Ca2SnGeTe4 [Cm] by r2SCAN meta-GGA => static k value 33
As2 Pt1 Rb2 [Cmcm] by r2SCAN+rVV10 => static k value 11
B1 Br1 H4 Li2 [Pna2₁] by r2SCAN meta-GGA => static k value 6
Cl1 Ge1 I2 Tl1 [Cm] by r2SCAN+rVV10 => static k value 38
As2 K2 Ni1 [Cmcm] by r2SCAN+rVV10 => static k value 12
Al1 C1 O1 Sc1 [P6₃mc] by r2SCAN meta-GGA => static k value 19
Cl6 Pr1 Y1 [P-6] by r2SCAN meta-GGA => static k value 9
Cs2 O13 Se3 Y2 [C2/c] by r2SCAN meta-GGA => static k value 8